First-principles data

| Formula | Space group | Theory | Remark | Excess enthalpy over a mechanical mixture of P4/mmm Ti3Cu and P4/mmm Ti3Ni [meV atom⁻¹] |
|---|---|---|---|---|
| Ti12Cu3Ni | I4/mmm | SG4 | doubtful: it includes the strain energy of another functional's geometry | 5.400 |